Mg4ZnSe5 (R3m), Li on Mg's site, site 3a at 0 0 0.2 by r2SCAN+rVV10 with HSE06 band edges (remark: further charges may be stable) -> number of unpaired spins in charge state 0 1, number of unpaired spins in charge state -1 0.00
Ba2SrAs4 (Fdd2, no. 43), substitutional P on the As site (P_As), site 16b at 0.08 0 0.01, in the growth that favours it most by r2SCAN+rVV10 with HSE06 band edges -> ΔE_f(q = 0) with the Fermi energy at the VBM 0.11 eV